Calculated properties

Q: What does r2SCAN give for Rb₂Na(CO₃)₂ (R3̄m, no. 166)?
A: The mean-field transition temperature TMF is 142 K, the Curie–Weiss temperature is 142 K, the energy width of the spin-wave spectrum is 648 meV, the spin-wave stiffness constant D is 135 meV Å² and the exchange stiffness coefficient is 0.33 pJ/m.

Task: estimate the r2SCAN result for CoNi2Zn4 (I4/mmm) (remark: The state that began with all its spins parallel has lost its moments, and lies 22 meV per spin above this order in r2SCAN, which is far less than parallel spins do in the model. So its spins don't follow the model, and none of these values can be relied on).
Answer: mean-field transition temperature TMF 204 K, Curie–Weiss temperature -275 K, energy width of the spin-wave spectrum 217 meV and max. magnon speed 150 km s⁻¹

Q: What does r2SCAN+U give for EuB₄O₇ (Pmn2₁, no. 31)?
A: The mean-field transition temperature TMF is 1.1 K, the Curie–Weiss temperature is 1.1 K, the energy width of the spin-wave spectrum is 0.15 meV and the spin-wave stiffness constant D is 0.37 meV Å².

Task: estimate the r2SCAN result for CuRuO3F (P-1).
Answer: mean-field transition temperature TMF 327 K, energy width of the spin-wave spectrum 159 meV and max. magnon speed 27 km s⁻¹

Q: What does r2SCAN give for LiAg₃Ru₂O₆ (C2/m, no. 12)?
A: The mean-field transition temperature TMF is 297 K, the Curie–Weiss temperature is 297 K, the spin-wave stiffness constant D is 152 meV Å² and the exchange stiffness coefficient is 1.7 pJ/m.

Task: estimate the r2SCAN+U result for Li₃Fe(CO₃)(PO₄) (P2₁/m, no. 11).
Answer: mean-field transition temperature TMF 9.4 K

Task: estimate the r2SCAN+U result for EuMgRuH₆ (F4̄3m, no. 216).
Answer: mean-field transition temperature TMF 18 K and Curie–Weiss temperature 18 K

Q: What does r2SCAN give for La₃MnInS₇ (P6₃, no. 173)?
A: The mean-field transition temperature TMF is 266 K, the Curie–Weiss temperature is -274 K, the energy width of the spin-wave spectrum is 27 meV, the max. magnon speed is 13 km s⁻¹ and the lowest spin-wave speed c_min is 0.81 km s⁻¹.

Q: What does r2SCAN give for SnVTe4 (C2/m)?
A: The mean-field transition temperature TMF is 267 K, the Curie–Weiss temperature is -127 K, the energy width of the spin-wave spectrum is 97 meV and the max. magnon speed is 76 km s⁻¹.